Calculated properties

PBEsol+DMFT predicts that the Ti$_{4}$SiC$_{2}$S (11$\bar{2}$0) surface (space group P$\bar{6}$m2) (4.6 Å film) has a largest lasting moment of a d shell in the paramagnet of 0.140 μB, a largest instantaneous moment of a d shell of 1.581 μB and a mass enhancement of the quasiparticles of 1.157.
PBEsol predicts that substitutional Ga on the Ge site (next to 6 Pd and 3 Pt) in PdPtGe (space group P31m) (1 in 9) has a substitution energy of -0.2 eV.
BLYP predicts that the LaCoC (001) surface (space group P2$_{1}$/c) (11.1 Å film) has a density of states within about 0.2 eV of the Fermi level of 0.728 states/eV per atom.
r²SCAN gives TaPd$_{2}$Zn (space group P4/mmm) a lattice constant a of 2.831 Å, a lattice constant c of 7.470 Å, a density of 12.73 g/cm³, a mean distance to the nearest neighbour of 2.695 Å and a shortest distance between two atoms of 2.651 Å.
r²SCAN predicts that the SrPtSb (11$\bar{2}$0) surface (space group P$\bar{6}$m2) (9.0 Å film) has a work function of 3.8 eV.
BEEF-vdW gives substitutional Ge on the Si site (3-fold site) in Yb$_{3}$Si$_{5}$ (space group P31m) (1 in 15) (remark: doubtful) a density of states within about 0.4 eV of the Fermi level of 0.377 states/eV per atom.
r2SCAN0 predicts that a neutral vacant O site (site 1 of 9) in La$_{5}$LuO$_{9}$ (space group P3m1) (45-atom cell) has a calculated widest gap near the Fermi level of 3.892 eV and a calculated gap between filled and empty levels of 2.208 eV.
HSE06 gives substitutional Li on the Ag site (site 1 of 3) in Sr$_{2}$Ag$_{4}$SnGe$_{3}$ (space group C222) (1 in 12) a substitution energy of -0.3 eV.
HSE12s predicts that a two-dimensional crystal of NbSe$_{2}$IBr (space group P$\bar{1}$) (1 layer) has an electron effective mass of 0.81 electron masses.
HSE06 gives MgMnBi$_{2}$S$_{4}$Br$_{2}$ (space group C2/m) (remark: not the ground state) a largest spin moment on one atom of 4.566 μB.
HSE06 gives a neutral As-on-Al antisite (site 4 of 4) in Al$_{6}$AsSb$_{5}$ (space group Pmm2) (48-atom cell, from the pure elements) (remark: doubtful: it includes the strain energy of another functional's geometry) a formation energy of 1.8 eV.
LDA gives BaAuAl6 (space group P4/mmm) a density of states within about 0.4 eV of the Fermi level of 0.266 states/eV per atom.
HSE06 gives SnZnHg$_{2}$S$_{4}$ (space group P$\bar{4}$2m) a hole mass (harmonic mean over directions) of 0.669 m_e and a highest zone-centre vibration of the computed cell of 284.1 cm⁻¹.
r²SCAN gives P substituting for As in a sheet of SnAs (1 in 18) a substitution energy of 0.2 eV.
rev-vdW-DF2 predicts that ordered Ta$_{0.25}$Nb$_{0.75}$C (space group Pm$\bar{3}$m) has a density of states within about 0.4 eV of the Fermi level of 0.345 states/eV per atom.
BLYP gives a two-dimensional crystal of SiTe$_{2}$ an ionization energy of 4.9 eV.